Computed values

Within r²SCAN, ThPa₃NbV₄Si₃O₂₈ [P1, triclinic] (element: O) is found to have an E_f(V_O) at the surface of 3.32 eV. CaN2 [I4/mmm] was studied in r²SCAN, where its heat of formation equals -0.64 eV/atom. Ca₇La₄Ge₆ [C2/m, monoclinic] was studied in r²SCAN, where its calculated VBM–CBM gap equals 0.00 eV. iron carbonate (FeCO₃) [C2/c, monoclinic] was studied in r²SCAN+U, where its net spin moment equals 0.00 Bohr magnetons per atom. Hf3Pt3In2Sb [Imm2] was studied in PBEsol, where its G equals 47 GPa and its modulus of elasticity in tension equals 128 GPa. Within DD-r²SCANH with spin-orbit coupling, Cu₂MgO₄ [I4₁/a, tetragonal] is found to have a difference between the lowest direct and fundamental band gaps (E_dir − E_g) in DD-r2SCANH of 0.11 eV. Within the study of a defect (r²SCAN+rVV10, against HSE06's band edges, with one trapped carrier's self-interaction removed), Al-site Be in AlPoI [Pnma, orthorhombic] is found to have a mid-gap defect formation energy in the most favourable chemical-potential limit of 0.58 eV and an acceptor-related photoluminescence band maximum ħω_max of 1.63 eV. Within r²SCAN+U+rVV10, NaCrF₆ [P-1, triclinic] is found to have a signed distance to the hull of all other phases (positive above) of 5 meV per atom.